Computed values

| crystal | space group | case | method | remark | result |
|---|---|---|---|---|---|
| pristine Pt(111) | - | N atom (in C6H14NSi; bonded to 2 C and Si) of reacted SiH3(NiPr2) (split into C6H14NSi (on Pt) and 3 × H (on Pt)), adsorbed at a surface density of 0.94 × 10¹⁴ per cm² | PBEsol ΔSCF on r2SCAN+rVV10 geometries | its lab check passed, but had no case like this; other products may be lower | N 1s core-level binding energy (CLBE, Fermi-level reference, aligned to one measured peak) 397.94 eV |
| clean MgO(100) | - | band of the rock of CH3 bonded to Mg and Si (mixed with the rock of CH3 bonded to Si; the lower in wavenumber of 2 such; 2 modes per cell) at the reacting site after the step SiMe3(NMe2) → SiMe3* + NMe2*, 1.4 nm² per periodic cell | r2SCAN+rVV10 | such values missed their lab check in r2SCAN+rVV10; the product may have lower forms | harmonic frequency ω of the band's lowest-frequency mode 689 cm⁻¹; harmonic vibrational frequency of the band's highest mode 723 cm⁻¹ |
| bare monoclinic WO3(001) | - | ligand transfer O* + CCl4 → O-CCl3* + Cl*, which hands Cl to a top W atom (originally bonded to 5 O), 1.08 nm² cell | r2SCAN+rVV10 | not checked against measurements; the saddle may be that of another motion | activation energy E_a, referenced to the adsorbed state 1.23 eV; ΔE_TS (relative to the separated reactants) 0.66 eV; energy barrier for the back reaction 1.56 eV; maximum energy climb along the reaction path, from any state to a later one 1.23 eV |
| gaseous AsH(iPr) | - | name: hydrido(isopropyl)arsenic | binary-encounter-Bethe (BEB) theory on G0W0 levels//ωB97X-D3(BJ) | not checked against measurements | Maxwellian-averaged ionization rate coefficient at an electron temperature of 2 eV 5.2e-16 m³/s; Maxwellian-averaged ionization rate coefficient at an electron temperature of 3 eV 3.7e-15 m³/s; Maxwellian-averaged ionization rate coefficient at an electron temperature of 5 eV 2.2e-14 m³/s; Maxwellian-averaged ionization rate coefficient at an electron temperature of 10 eV 1e-13 m³/s |
| interstitial chlorine in amorphous gallium zinc oxide (Ga:Zn = 2:1) | - | averaged over sites | DFT-HSE06 | a learned potential made the glass; not checked against measurements; a lower hop is often missed; one hop doesn't show how mobile it is | lowest E_m for one Cl hop, q = -1 1.30 eV |
| GaN(101̄0) + 4.1 H/nm² (adsorbed on the bare surface) | - | reaction 1/2 H2(g) → H(surface), 0.99 nm² slab cell | RPBE//r2SCAN+rVV10 | not checked against measurements | mean energy change of the reaction on going from zero to this coverage -0.83 eV; incremental reaction energy, averaged from 2.0 per nm² up to this coverage -0.89 eV |
| Ni₃Si | Pm3̄m | L12-ordered, fully relaxed [111] tensile test | DFT-r2SCAN | past the first instability in r2SCAN | bond distance r_Ni–Si (bond with the largest elongation, ε_tensile = 10%) 2.601 angstrom; bond distance r_Ni–Si (bond with the largest elongation, ε_tensile = 12.5%) 2.640 angstrom; bond distance r_Ni–Si (bond with the largest elongation, ε_tensile = 15%) 2.681 angstrom; bond distance r_Ni–Si (bond with the largest elongation, ε_tensile = 17.5%) 2.722 angstrom; bond distance r_Ni–Si (bond with the largest elongation, ε_tensile = 20%) 2.764 angstrom; bond distance r_Ni–Si (bond with the largest elongation, ε_tensile = 22.5%) 2.806 angstrom |
| the reaction AlCl3* → AlCl2* + Cl* on Al/Co-terminated CoAl(110) precovered with 3.3 PF3 per nm² | - | 0.91 nm² cell | RPBE//rev-vdW-DF2 | further bonds break past the saddle | transition-state energy relative to the adsorbed reactant 0.43 eV; transition-state energy referenced to the vapour-phase reactant 0.19 eV; change in apparent activation energy relative to the clean surface, both measured from the gas phase 0.68 eV |
| alpha-quartz SiO₂ | - | B at an interstitial site (Bᵢ), μ_tot(q = +2) = 1 μB, μ_tot(q = +1) = 0 μB, q = +2 in a metastable atomic configuration | DFT-r2SCAN | one charge is never the lowest (negative U); such energies were too low in their lab check | vertical PL energy, conduction band electron captured by the defect at q = +2 3.81 eV; vertical excitation energy from the VBM to the defect level, initial charge state +2 2.80 eV |
| substitutionally Si-doped Zn₂SnO₄ (P₄₁₂₂) (6.25% of Zn sites, 1.5×10²¹ cm⁻³) | - | ordered neutral dopants, site CN = 4 (O neighbors), undoped-host lattice (r2SCAN), site sym. 2, w/o SOC | LAK on r2SCAN geometries | the same calculation in HSE06 missed its lab check; another form is close in energy, and other methods may prefer it | cc component of the optical mass tensor for undoped host bands rigidly filled to the same electron density 0.566 m_0; m_opt,⊥c (undoped host, RBA, matched electron concentration) 0.579 m_0 |
| slab of Si(111) whose top-layer atoms are each capped with one H | - | etch step (*Si)SiBr3 + H(g) → *Si• + SiHBr3(g) (H• breaking the last Si-Si back bond), A_cell = 1.15 nm² | RPBE//r2SCAN+rVV10 | r2SCAN+rVV10 missed its lab check on barriers; for an etchant aimed at that atom, though a free one may go elsewhere; no saddle was found; semilocal DFT tends to lower or remove radicals' barriers | overall activation energy (maximum energy rise from any state to any later state, desorption included) 0.00 eV |
| IrSi | Pnma | Os replacing Si (Os_Si), element-rich limits at μ_i = μ_i(pure element) or where a vacancy formation energy reaches zero, other compounds neglected | PBEsol on r2SCAN geometries | not checked against measurements | heat of solution of bulk osmium at the Ir-rich limit 2.71 eV; heat of solution of bulk osmium at the Si-rich limit 4.17 eV |
| free-standing slab model of the (100) surface of polar orthorhombic Pmn2_1 HfO₂ containing 8 cation layers | - | 3 adsorbed H₂O per face per 39 Å² surface unit cell, indices based on a 3.4 × 5.1 × 3.8 Å unit cell | one-shot HSE06 on r2SCAN+rVV10 orbitals and geometries | this method missed its lab check; sensitive to the arrangement of H; the k-mesh can miss a band edge | ionization energy (IE) from the bulk VBM to the mean vacuum level of the two faces 6.74 eV |
| In on P's site near the interface of Al2O3 on In-terminated InP(001) | - | 4.7 Å into the InP from interface 2, the lower cation-terminated (001) face of InP against Al2O3, at a site bonded to 4 In | DFT-HSE06 | one site in one model; includes a wider rearrangement of the stack; not converged with the cell's size; this method missed its lab check | U_eff = E(q+1) + E(q−1) − 2E(q) at q = +3 0.12 eV; U_eff = E(q+1) + E(q−1) − 2E(q) at q = +2 0.16 eV |
| amorphous Si₂N₂O slab with 1.7 NH₂/nm², 3.4 OH/nm² and 3.4 NH/nm² on its surface | - | C atom (bonded to O and 2 C, and to N of the surface) of intact adsorbed hexafluoroacetylacetone (enol), adsorbed at a surface density of 0.85 × 10¹⁴ per cm² | r2SCAN ΔSCF on r2SCAN+rVV10 geometries | not checked against measurements; one small patch, and a learned potential made the glass; the surface is metastable, as it has a lower form; at best metastable, as a reacted form is lower | C 1s BE shift from the C site in an isolated Hhfac molecule coordinated to O and 2 C (adjacent non-hydrogen atoms at 1.31, 1.36 and 1.52 Å) -0.77 eV; initial-state part of the C 1s shift (relative to C bonded to O and 2 C in gaseous Hhfac, 1.31, 1.36 and 1.52 Å from its heavy neighbours) 0.03 eV; final-state (screening) part of the C 1s shift (relative to C bonded to O and 2 C in gaseous Hhfac, 1.31, 1.36 and 1.52 Å from its heavy neighbours) -0.80 eV |
| bare Au(111) | - | reaction H2 → H* + H* (dissociative adsorption), 1.16 nm² cell | transition-state theory on rev-vdW-DF2//r2SCAN+rVV10 | r2SCAN+rVV10 missed its lab check on barriers | base-10 logarithm of the per-site rate (s⁻¹, per free site) of barrier crossing from the gas at 1 Torr and 100 °C -7.2; base-10 logarithm of the per-site rate (s⁻¹, per free site) of barrier crossing from the gas at 1 Torr and 200 °C -4.7; base-10 logarithm of the per-site rate (s⁻¹, per free site) of barrier crossing from the gas at 1 Torr and 300 °C -3.1; base-10 logarithm of the per-site rate (s⁻¹, per free site) of barrier crossing from the gas at 1 Torr and 400 °C -2.0 |
| gas-phase ligand exchange between SiBr₄ and Al(C₂H₅)₃ to form SiBr₃CH₂CH₃ and Al(C₂H₅)₂Br | - | - | ωB97M-V//ωB97X-D3(BJ) | - | Eckart-barrier tunneling enhancement factor at the highest saddle point at 100 °C 1; Eckart-barrier tunneling enhancement factor at the highest saddle point at 200 °C 1; Eckart-barrier tunneling enhancement factor at the highest saddle point at 300 °C 1; Eckart-barrier tunneling enhancement factor at the highest saddle point at 400 °C 1 |
| layered hexagonal (held flat) GaN with Mg on 8.33% of the cation sites and Hf on 8.33% of the cation sites | - | clamped to the wurtzite phase's (0001) plane at 0% biaxial strain, one quasi-random Ga40Mg4Hf4N48 cell | DFT-PBEsol | not checked against measurements | lattice parameter a 3.233 angstrom; c 4.969 angstrom |
| W at the Cu(111)/C-terminated 3C-SiC(1̄1̄1̄) coincidence interface | - | 0.72 nm² of interface per solute atom, surface cell ratio 13:9, relative rotation 13.9°, residual SiC strain -1.4% / -1.4% | RPBE | the same calculation in r2SCAN missed its lab check; an idealized interface, with no sites tried inside the SiC; includes a transfer of charge that parted faces wouldn't have | change in ideal work of separation per segregant atom, Rice-Wang thermodynamic model, segregant on the SiC fracture surface (negative if embrittling) -0.77 eV |
| HfO₂/SiO₂ bilayer on (001) silicon | - | O atom (bonded to 2 Hf at 1.95 to 2.06 Å with an angle of 107°; 2.0 Å from the defect's centre; 3.1 Å into the amorphous HfO2 from the SiO2/HfO2 interface nearest the channel's upper face) at an O vacancy (charge +2; 4.5 Å into the amorphous HfO2 from the SiO2/HfO2 interface nearest the channel's upper face) in a stack | PBEsol ΔSCF on HSE06 geometries | atoms' shifts narrowly missed their lab check; one small model of the interface; includes a wider rearrangement of the stack; a final state kept from drawing electrons into an empty level; without the defect, a final state kept from drawing electrons into an empty level | O 1s core-level shift relative to the same atom in the defect-free structure -0.74 eV; initial-state part of the defect-induced O 1s BE shift (same atom, with vs. without the defect) -0.54 eV; final-state term of ΔE_B(O 1s) relative to the same atom in the defect-free model -0.20 eV |
| aqueous-phase [WO₂(C₃H₄O₃)(OH)(H₂O)]− | - | distorted octahedral, singlet, ligand bound by 1 alcohol O and 1 carboxyl O; ligand, in any protonation state: L-lactate | B3LYP-D4/C-PCM with no outer waters | - | highest harmonic vibrational frequency 3828 cm⁻¹ |
| BAs | F4̄3m | constant hydrostatic P = −2 GPa, tension ∥ [111], other σ_ij relaxed, σ and ε referenced to the state under P alone | DFT-r2SCAN | - | volumetric strain at a tensile strain of 1% 0.8 %; volumetric strain at a tensile strain of 2.5% 2.1 %; volumetric strain at a tensile strain of 5% 4.3 %; volumetric strain at a tensile strain of 7.5% 6.6 %; volumetric strain at a tensile strain of 10% 9.0 %; volumetric strain at a tensile strain of 12.5% 11.3 % |
| (0001) surface of β-Si₃N₄ with 6.0 NH₂ nm⁻² and 6.0 NH nm⁻² | - | etch step (*N)2SiF2 + HCl(g) → (*N)SiClF2 + *NH (HCl breaking the Si-N back bond; once the site has reacted with 1 HF; the site also has a dative bond to *NH2), 1.50 nm² slab cell | transition-state theory on RPBE//r2SCAN+rVV10 | r2SCAN+rVV10 missed its lab check on barriers; a higher saddle may lie on the way; a lower path may exist | log10 of the rate per empty site in s⁻¹ for gas-phase reactant at 1 Torr crossing the barrier at 250 °C -27.2; log10 of the rate per empty site in s⁻¹ for gas-phase reactant at 1 Torr crossing the barrier at 600 °C -15.5; log10 k_ads→TS (s⁻¹) at 25 °C, adsorbed state as reactant -45.9; log10 k_ads→TS (s⁻¹) at 250 °C, adsorbed state as reactant -20.9; log10 k_ads→TS (s⁻¹) at 600 °C, adsorbed state as reactant -7.5 |
| rock-salt CaO with 4 Mg for Ca in 16 formula units | - | one quasi-random cell, stress-free | r2SCAN+rVV10 | not checked against measurements | ΔE_mix vs. 0.75 CaO + 0.25 MgO, both rock salt 158.2 meV per formula unit |